r2SCAN+U+rVV10 predicts that triclinic Fe1 H1 O8 S2 [P1] has a density of 2.86 g cm⁻³. r2SCAN+rVV10 gives trigonal Bi1 Sb1 Si1 Sr1 Th2 [P3m1] a density of 7.72 g cm⁻³, an E_hull (compound itself excluded from the hull) of 61 meV per atom, a cohesive energy of 5.07 eV atom⁻¹ and an electronic density of states at the Fermi level N(E_F) of 0.21 per eV per atom. r2SCAN+rVV10 gives monoclinic As1 Cs1 S5 Se1 [P2_1/m] a density of 3.22 g cm⁻³, an E_hull (compound itself excluded from the hull) of 36 meV per atom and a cohesive energy of 3.12 eV atom⁻¹. r2SCAN meta-GGA gives Cd2SiO4 [Fd-3m] a density of 6.41 g cm⁻³, an E_hull (compound itself excluded from the hull) of 119 meV per atom and a cohesive energy of 4.55 eV atom⁻¹. r2SCAN meta-GGA gives BiSiAsO5 [R3] a density of 3.65 g cm⁻³, an E_hull (compound itself excluded from the hull) of 171 meV per atom and a cohesive energy of 4.80 eV atom⁻¹. r2SCANh predicts that triclinic Ag16 Al15 Re1 S24 Te8 [P1] (non-spin-polarized) has a density of 4.57 g cm⁻³. r2SCAN+rVV10 predicts that Ba3SnO [Imma] has a density of 5.65 g cm⁻³, an E_hull (compound itself excluded from the hull) of -70 meV per atom, a cohesive energy of 4.27 eV atom⁻¹ and an electronic density of states at the Fermi level N(E_F) of 0.02 per eV per atom. B3LYP predicts that Pt7RhO15Cl [R3] has a density of 11.45 g cm⁻³ and an E_hull (compound itself excluded from the hull) of 203 meV per atom. r2SCAN meta-GGA gives hexagonal Bi1 C6 Ge4 Hf12 Pb1 [P-6] a density of 12.22 g cm⁻³, an E_hull (compound itself excluded from the hull) of 68 meV per atom, a cohesive energy of 6.75 eV atom⁻¹ and an electronic density of states at the Fermi level N(E_F) of 0.37 per eV per atom. OFR2 predicts that cubic Ga1 Mn2 Nb1 [Fm-3m] has a density of 8.61 g cm⁻³ and an electronic density of states at the Fermi level N(E_F) of 0.76 per eV per atom. r2SCAN meta-GGA gives orthorhombic B3 Re1 Sc2 [Cmcm] a density of 7.41 g cm⁻³, an E_hull (compound itself excluded from the hull) of 180 meV per atom, a cohesive energy of 6.29 eV atom⁻¹ and an electronic density of states at the Fermi level N(E_F) of 0.37 per eV per atom. r2SCAN meta-GGA gives NiAs [Cmcm] a density of 7.14 g cm⁻³, a cohesive energy of 3.94 eV atom⁻¹ and an electronic density of states at the Fermi level N(E_F) of 0.447 per eV per atom. In the lab, NiAs (hexagonal, P63/mmc) shows a density of 7.57 g/cm³.